{"formula": "monoclinic AlGa₃N₃As", "sg": "Pm", "case": "neutral point defect V(N) (site 4 of 6), 32-atom supercell, elemental reference states", "xc": "DFT (r2SCAN)", "remark": "doubtful", "defect formation energy [eV]": 2.54}
{"formula": "tetragonal GaCuPd₆", "sg": "P4/mmm", "case": "neutral point defect Nᵢ, 32-atom supercell, elemental reference states", "xc": "PET-OMAD-S (machine-learned potential)", "defect formation energy [eV]": 1.59}
{"formula": "tetragonal Cu₃Zr₅", "sg": "P4/mmm", "case": "neutral point defect V(Zr) (site 3 of 3), supercell size: 32 atoms, chemical potential limit: Cu-rich", "xc": "PET-OMAD-S (machine-learned potential)", "defect formation energy [eV]": 2.26}
{"formula": "Au7CuSn8", "sg": "P-3m1", "case": "neutral Au vacancy (site 2 of 4), 48-atom cell, from the pure elements", "xc": "DFT-PBEsol", "defect formation energy [eV]": 0.88}
{"formula": "monoclinic ordered Sn₀.₄Si₀.₁Ge₀.₅", "sg": "Cm", "case": "neutral point defect V(Ge) (site 4 of 5), 30-atom supercell, elemental reference states", "xc": "DFT (r2SCAN)", "defect formation energy [eV]": 1.37}
{"formula": "trigonal Cd₂MgS₂Te", "sg": "P3m1", "case": "neutral point defect Oᵢ, 24-atom supercell, elemental reference states", "xc": "DFT-PBEsol", "defect formation energy [eV]": -0.88}
{"formula": "monoclinic SnGe₆Se₃Te₄", "sg": "Cm", "case": "neutral point defect Ge(Se) (site 1 of 3), 56-atom supercell, elemental reference states", "xc": "OFR2", "remark": "doubtful: it includes the strain energy of another functional's geometry", "defect formation energy [eV]": 1.64}
{"formula": "Cu4InSb", "sg": "F-43m", "case": "neutral In-on-Cu antisite, 24-atom cell, from the pure elements", "xc": "r²SCAN+rVV10+SOC", "remark": "doubtful", "defect formation energy [eV]": 0.33}
{"formula": "SrPdZnGe2", "sg": "I-4m2", "case": "neutral Zn-on-Pd antisite, 25-atom cell, from the pure elements", "xc": "DFT-PBEsol", "remark": "doubtful", "defect formation energy [eV]": 0.82}
{"formula": "tetragonal ZnNb₄Ti₄", "sg": "I4/mmm", "case": "neutral point defect Zn(Nb), 27-atom supercell, elemental reference states", "xc": "vdW-DF3-opt2", "remark": "doubtful: it includes the strain energy of another functional's geometry", "defect formation energy [eV]": 0.05}
{"formula": "tetragonal BiSc₄Sb₂", "sg": "I4̄2d", "case": "neutral point defect V(Sb), 28-atom supercell, elemental reference states", "xc": "r²SCAN+SOC", "remark": "doubtful: it includes the strain energy of another functional's geometry", "defect formation energy [eV]": 3.86}
{"formula": "hexagonal Ga₃La", "sg": "P6₃/mmc", "case": "neutral point defect V(La), supercell size: 24 atoms, chemical potential limit: Ga-rich", "xc": "DFT (LDA)", "remark": "doubtful: it includes the strain energy of another functional's geometry", "defect formation energy [eV]": 1.99}
{"formula": "orthorhombic ordered InP₀.₅Sb₀.₅", "sg": "Ima2", "case": "neutral point defect V(In) (next to 1 P and 3 Sb), 32-atom supercell, elemental reference states", "xc": "PET-MAD-S 1.6 (machine-learned potential)", "defect formation energy [eV]": 2.36}
{"formula": "YSnSe2O", "sg": "P4/nmm", "case": "neutral Se vacancy (4-fold site), 30-atom cell, from the pure elements", "xc": "r²SCAN+D3(BJ)+SOC", "remark": "doubtful: it includes the strain energy of another functional's geometry", "defect formation energy [eV]": 1.48}
{"formula": "monoclinic ordered In₀.₈Ga₀.₂As₀.₆Sb₀.₄", "sg": "Cm", "case": "neutral point defect V(As) (site 3 of 3), 30-atom supercell, elemental reference states", "xc": "DFT (r2SCAN)", "defect formation energy [eV]": 2.68}
{"formula": "cubic RhV₁₅", "sg": "Pm3̄m", "case": "neutral point defect v(V) (site 3 of 4), supercell size: 32 atoms, chemical potential limit: V-rich", "xc": "DFT (r2SCAN)", "defect formation energy [eV]": 2.91}
{"formula": "monoclinic ordered Cs₁.₅Rb₀.₅AgBi", "sg": "Pm", "case": "neutral point defect V(Bi) (site 2 of 2), 32-atom supercell, elemental reference states", "xc": "WC", "remark": "doubtful: it includes the strain energy of another functional's geometry", "defect formation energy [eV]": 2.72}
{"formula": "tetragonal ordered In₀.₄Al₀.₆N", "sg": "I4̄m2", "case": "neutral point defect Oᵢ, 50-atom supercell, elemental reference states", "xc": "SCAN", "remark": "doubtful: it includes the strain energy of another functional's geometry", "defect formation energy [eV]": 0.28}
{"formula": "Ca2Cu4Zn3Al", "sg": "P-4m2", "case": "neutral Zn vacancy (5-fold site), 30-atom cell, from the pure elements", "xc": "DFT-PBEsol", "remark": "doubtful", "defect formation energy [eV]": 1.03}
{"formula": "InYI₆", "case": "neutral point defect V(Y) in a sheet, 32-atom supercell, elemental reference states", "xc": "r²SCAN+D3(BJ)", "remark": "doubtful: it includes the strain energy of another functional's geometry", "defect formation energy [eV]": 8.73}
{"formula": "InGa3P2Sb2", "sg": "R3m", "case": "neutral Ga-on-P antisite (site 2 of 2), 32-atom cell, from the pure elements", "xc": "DFT (r2SCAN)", "defect formation energy [eV]": 1.61}
{"formula": "V2Al3", "sg": "C2/m", "case": "neutral Al vacancy (12-fold site), 30-atom cell, V-rich", "xc": "DFT-PBEsol", "defect formation energy [eV]": 1.98}
{"formula": "orthorhombic Al₅Ge", "sg": "Cmmm", "case": "neutral point defect Bᵢ, supercell size: 36 atoms, chemical potential limit: Ge-rich", "xc": "r²SCAN+SOC", "remark": "doubtful: it includes the strain energy of another functional's geometry", "defect formation energy [eV]": 0.95}
{"formula": "Y2Ir4GeSi3", "sg": "P-4m2", "case": "neutral B interstitial, 30-atom cell, from the pure elements", "xc": "PET-OMat-S (machine-learned potential)", "defect formation energy [eV]": 1.20}
{"formula": "orthorhombic ordered Sc₀.₈₇₅In₀.₁₂₅N", "sg": "Pmmm", "case": "neutral point defect V(N) (site 5 of 5), 32-atom supercell, elemental reference states", "xc": "DFT-PBEsol", "defect formation energy [eV]": 2.17}
{"formula": "trigonal Al₂Cu₃CoHf₂", "sg": "P3m1", "case": "neutral point defect V(Co), 32-atom supercell, elemental reference states", "xc": "PET-OMat-S (machine-learned potential)", "defect formation energy [eV]": 1.74}
{"formula": "tetragonal AgAu₆V", "sg": "P4/mmm", "case": "neutral point defect v(Au) (next to 8 Au and 4 V), 32-atom supercell, elemental reference states", "xc": "MACE-MPA-0 (machine-learned potential)", "defect formation energy [eV]": 0.76}
{"formula": "orthorhombic GaPd₂Ba", "sg": "Pmmn", "case": "neutral point defect V(Ba), 32-atom supercell, elemental reference states", "xc": "DFT-PBEsol", "defect formation energy [eV]": 3.32}
{"formula": "orthorhombic Tl₂CaO₄", "sg": "Cmcm", "case": "neutral point defect V(Ca), 42-atom supercell, elemental reference states", "xc": "DFT (r2SCAN)", "defect formation energy [eV]": 9.50}
{"formula": "monoclinic ordered Mg₀.₇₅Zn₀.₂₅Cu₂", "sg": "Cm", "case": "neutral point defect V(Cu) (site 5 of 6), 36-atom supercell, elemental reference states", "xc": "DFT (r2SCAN)", "defect formation energy [eV]": 1.08}
{"formula": "tetragonal Cr₃V₂", "sg": "I4/mmm", "case": "neutral point defect v(Cr) (14-fold site), supercell size: 25 atoms, chemical potential limit: V-rich", "xc": "SCAN+rVV10", "remark": "doubtful: it includes the strain energy of another functional's geometry", "defect formation energy [eV]": 3.44}
{"formula": "tetragonal AlZn₄Pd₃La₂", "sg": "P4̄m2", "case": "neutral point defect La(Pd) (8-fold site), 30-atom supercell, elemental reference states", "xc": "PET-OMat-S (machine-learned potential)", "defect formation energy [eV]": 2.03}